Calculated properties

amorphous Si78C14B8 at 2.176 g/cm³ by r2SCAN+rVV10 (remark: a learned potential made the glass) => tensile modulus 119 GPa, mean bond length 2.223 Å, energy of formation ΔE_f 0.349 eV atom⁻¹, pressure P -5.4 GPa